At the DD-r2SCANH level, an oxygen dopant on a fluorine site in F₃KSn (R-3) (16.7% O substitution) shows a calculated gap between filled and empty levels of 4.046 eV, a net spin moment of the cell of 1 μB and a largest spin moment on one atom of 0.177 μB.

At the hybrid DFT (HSE06) level, Ge substituting for As (next to 3 Au and 6 Ca) in CaAuAs (P31m) (1 in 9) shows a calculated gap between filled and empty levels of 0.000 eV.

According to hybrid DFT (HSE06), a neutral titanium interstitial in InPd₂SbTi₂ (Fdd2) (24 atoms/cell) (remark: doubtful: the moment doesn't fit the electron count, so bands are partly filled on this k-mesh) has a calculated gap between filled and empty levels of 0.000 eV, a net spin moment of the cell of 3.75 μB and a largest spin moment on one atom of 1.381 μB.

According to HSEsol, Al₆GaN₃P₄ (R3m) has a calculated gap between filled and empty levels of 0.137 eV.

According to r2SCAN+D3(BJ), an aluminum dopant on a platinum site (site 3 of 5) in ordered PtS₀.₈SeTe₀.₂ (P3m1) (1 out of 15) has a calculated gap between filled and empty levels of 0.000 eV.

At the vdW-DF3-opt1 level, Te substituting for As (site 2 of 6) in In6GaAs6Sb (Cm) (1 in 18) shows a calculated gap between filled and empty levels of 0.000 eV.

At the r2SCAN+rVV10 level, substitutional chromium in Ge (P-3m1) (1 out of 36) (remark: doubtful: the moment doesn't fit the electron count, so bands are partly filled on this k-mesh) shows a calculated gap between filled and empty levels of 0.000 eV.

According to HSE12, a neutral astatine-on-cadmium antisite in a sheet of At₂Cd (36 atoms/cell) has a calculated gap between filled and empty levels of 1.348 eV, a net spin moment of the cell of 3 μB and a largest spin moment on one atom of 1.244 μB.

At the hybrid DFT (HSE06) level, an antimony dopant on a sulfur site in 1T-PtS₂ (8.33% Sb substitution) shows a calculated gap between filled and empty levels of 0.000 eV.

According to hybrid DFT (HSE06), Mg7PdC4 (Amm2) (middle pair) has a calculated gap between filled and empty levels of 0.000 eV.

According to DFT-PBEsol, Li substituting for Sn (next to 3 S and 3 Te) in Pb4Sn3S2Te5 (P1) (1 in 6) has a calculated gap between filled and empty levels of 0.000 eV.

According to DFT-PBEsol, a neutral vacant nitrogen site (next to 2 Al and 2 Ga) in ordered In₀.₂Ga₀.₂Al₀.₆N (Cm) (30 atoms/cell) has a calculated gap between filled and empty levels of 0.000 eV.

At the DFT-PBEsol level, a germanium dopant on an indium site (site 3 of 3) in ordered In₀.₇₅Ga₀.₂₅As (P-4m2) (1 out of 12) shows a calculated gap between filled and empty levels of 0.000 eV.

According to DFT (r2SCAN), an iridium dopant on a zinc site in Cu₂GeTe₄Zn (I-42m) (1 out of 5) has a calculated gap between filled and empty levels of 0.000 eV.

According to DFT-PBEsol, a neutral As vacancy (site 4 of 5) in In2Ga4As5Sb (Pm) (48-atom cell) has a calculated gap between filled and empty levels of 0.000 eV.

At the hybrid DFT (HSE06) level, a vanadium dopant on a titanium site in Cu₂Rb₂S₄Ti (P4₂/mcm) (1 out of 4) shows a calculated gap between filled and empty levels of 1.810 eV, a net spin moment of the cell of 1 μB and a largest spin moment on one atom of 0.971 μB.

At the HSE06+D3(BJ) level, a tantalum dopant on a hafnium site (site 4 of 4) in ordered Hf₀.₈Zr₀.₂S₀.₄Se₁.₆ (P3m1) (1 out of 12) shows a calculated gap between filled and empty levels of 0.000 eV.

At the r2SCAN+rVV10 level, Sb4Te3 (R-3m) shows a calculated gap between filled and empty levels of 0.000 eV.

At the r2SCAN+rVV10 level, a boron dopant on a carbon site (site 2 of 4) in C₇Si₆Ti (Imm2) (14.3% B substitution) shows a calculated gap between filled and empty levels of 0.000 eV.

According to HSE06+D3(BJ), a neutral vacant chlorine site (1-fold site) in Cl₄Os (Cmmm) (30 atoms/cell) has a calculated gap between filled and empty levels of 1.126 eV, a net spin moment of the cell of 1 μB and a largest spin moment on one atom of 1.274 μB.

According to DD-r2SCANH, an aluminum dopant on a titanium site in S₃Ti (P2₁/m) (1 out of 8) has a calculated gap between filled and empty levels of 0.000 eV.

At the hybrid DFT (HSE06) level, a neutral antimony-on-indium antisite (site 5 of 6) in GaIn₆Sb₇ (P1) (28 atoms/cell) shows a calculated gap between filled and empty levels of 0.000 eV.

According to hybrid DFT (HSE06), a lithium dopant on a zirconium site in c-N₄Zr₃ (I-43d) (1 out of 12) has a calculated gap between filled and empty levels of 0.000 eV.

At the rVV10 level, a neutral Bi-on-Sb antisite (site 2 of 4) in Bi2Sb4SeTe8 (P3m1) (45-atom cell) shows a calculated gap between filled and empty levels of 0.081 eV.